Compound  System  Method  Remark  Transition-state energy (relative to the separated reactants) [eV]  Shift of the transition-state energy by the inhibitor (inhibited less uninhibited surface, each at its best site) [eV]  Reaction energy (from the separated reactants to the adsorbed products) [eV]
clean W(110)  reaction MoOF4 → MoF4* + O* at a full inhibitor layer of aniline (bound by aniline → C6H6N* + ½ H2; 2.0 per nm²), less one molecule per cell,, 1.48 nm² of surface per supercell  rev-vdW-DF2//r2SCAN+rVV10  not checked against measurements  -4.16  -0.57  -4.72